Calculated properties

NbIrSi (F-43m)
functional: PET-OMat-S (machine-learned potential)
remark: without LO-TO splitting
highest optical phonon frequency at Γ: 285 cm-1

BaMgSbH (P4/nmm)
functional: DFT (PBEsol)
remark: without LO-TO splitting
highest optical phonon frequency at Γ: 767 cm-1

Li5PTe (P4/mmm)
functional: DFT (PBEsol)
remark: without LO-TO splitting
highest optical phonon frequency at Γ: 452 cm-1

C28H14Cl2N4 (P-1), +0.75% biaxial strain in the (001) plane
functional: rVV10
remark: without LO-TO splitting
highest optical phonon frequency at Γ: 3122 cm-1

Al3Ga3P4N2 (P3m1)
functional: PET-OMAD-S (machine-learned potential)
remark: without LO-TO splitting
highest optical phonon frequency at Γ: 595 cm-1

Hg3PbTe4 (R3m)
functional: PET-OMAD-S (machine-learned potential)
remark: without LO-TO splitting
highest optical phonon frequency at Γ: 134 cm-1

SnOsVLi (F-43m)
functional: optB88-vdW
remark: without LO-TO splitting
highest optical phonon frequency at Γ: 409 cm-1

NaCs2SbO4 (I-4)
functional: DFT (PBEsol)
remark: without LO-TO splitting
highest optical phonon frequency at Γ: 714 cm-1

BaGe5 (P6/mmm)
functional: r2SCAN meta-GGA
remark: without LO-TO splitting
highest optical phonon frequency at Γ: 221 cm-1

PbTi4SiN2 (P2/m)
functional: r2SCAN meta-GGA
remark: without LO-TO splitting
highest optical phonon frequency at Γ: 625 cm-1

NiPd2Ge4 (R-3m)
functional: SevenNet-l3i5 (machine-learned potential)
remark: without LO-TO splitting
highest optical phonon frequency at Γ: 254 cm-1

Cu3CoHf4 (Pmm2)
functional: PET-OMat-S (machine-learned potential)
remark: without LO-TO splitting
highest optical phonon frequency at Γ: 214 cm-1